According to DFT-r2SCAN, substitutional Sn on the Zn site at a pure-screw threading dislocation (b = c) in zinc monoxide (ZnO) (space group P6₃mc, hexagonal) (Burgers vector b = [0001], ξ ∥ [0001], most stable core structure found, defect spacing of 10.4 Å along the dislocation line) has a nearest-neighbor distance of Sn at the dislocation core, charge state +2 of 2.03 Å, a q_Löwdin(Sn) at the dislocation core, defect charge q = +2 of 1.58 e, a distance from the dislocation core center to the most stable site, q = +2 of 1.7 Å and a Voronoi excess volume, before segregation, of its most favourable core site at charge +2 of 7.7 %.